DFT results

a free-standing ZrO2 slab (parent phase: polar orthorhombic Pca21, orientation: (101), cation layers: 7) (polar axis ∥ c, adsorbate-free) was studied in HSE06 on r²SCAN+rVV10 geometries (remark: not checked against measurements; includes the effect of the field from its faces' net charge; it may have no barrier to the lower form; only metastable), where its surface excess energy per unit area relative to the parent crystal, averaged over both sides equals 1.768 J m⁻² and its energy with respect to the bulk monoclinic (P21/c) phase equals 647.3 meV per cation. an unsupported (112) nanosheet comprising 8 cationic layers of t-HfO2 (P42/nmc) (hkl in the 3.6 × 3.6 × 5.2 Å cell setting, O → 2 F substitution at a coverage of 3 per 36 Å² on each surface) was studied in LDA on r²SCAN+rVV10 geometries (remark: not checked against measurements; the film left that phase as it relaxed, and what it became depends on the search), where its area-normalized excess energy ΔE/2A (average of both faces, relative to the crystal and free HF and H2O at 0 K) equals -1.169 J m⁻², its relative energy ΔE with the bulk m-phase (P21/c) and isolated HF and H2O at 0 K as reference states equals -217.0 meV per cation, its E(products) − E(reactants) per O replaced by 2 F when the clean slab reacts with HF and liberates H2O equals -2.331 eV and its absolute difference in E_vac between the top and bottom surfaces equals 0.01 eV. a free-standing Hf0.5Zr0.5O2 slab (parent phase: polar orthorhombic Pca21, orientation: (101), cation layers: 8) (+3% in-plane biaxial strain, no adsorbates, polar axis along [001], Hf and Zr on alternating planes) was studied in r²SCAN on r²SCAN+rVV10 geometries (remark: not checked against measurements; includes the effect of the field from its faces' net charge; it may have no barrier to the lower form; only metastable), where its surface excess energy per unit area, averaged over both sides and referenced to the equally strained crystal equals 1.753 J m⁻² and its ΔE vs. unstrained bulk m-phase (P21/c) equals 640.6 meV per cation.